gas-phase reaction MoCl(OH)4 → Mo(OH)4 + Cl
functional: a collision-limit estimate on CCSD(T)//PBE0-D3(BJ)
remark: not checked against measurements
log₁₀ of the upper-bound high-pressure-limit rate coefficient in s⁻¹ at 200 °C: -17.0
log₁₀ of the upper-bound high-pressure-limit rate coefficient in s⁻¹ at 300 °C: -11.0
log₁₀ of the upper-bound high-pressure-limit rate coefficient in s⁻¹ at 400 °C: -6.8

Mo(CH3)Cl3* → MoCl3* + CH3* on Mo(110)
functional: harmonic transition-state theory on optB88-vdW//rev-vdW-DF2
remark: the same calculation in rev-vdW-DF2 missed its lab check on barriers; further bonds break past the saddle
common logarithm of the rate constant of the back reaction in s⁻¹ per site, at 300 °C and unit coverages: 13.1

GaInO4Zn [P2/m], Ga vacancy, Ga and Zn ordered in rows, charge 0, spin 1/2, about C1 symmetry, nucleus: In with 6 O at 2.12 to 2.34 Å, 2.34 Å from the atom with the most spin
functional: DD-PBE0 on HSE06 geometries
remark: the state is in doubt
¹¹⁵In nuclear quadrupole coupling constant: 215 MHz
spin-up minus spin-down electron count in the atom's Voronoi cell: 0.008 electrons

interstitial O at the coincidence interface of Si-terminated CoSi2(111) with N-terminated wurtzite AlN(000-1), one solute atom per 1.10 nm², matched at 9:13 surface cells, rotated by 13.9°, AlN strained by 0.7% and 0.7%
functional: RPBE
remark: not checked against measurements; an idealized interface, with no sites tried inside the AlN; a lower, rearranged form isn't counted
energy of the solute at its most stable segregation site minus that at an interstitial site in bulk CoSi2: -1.96 eV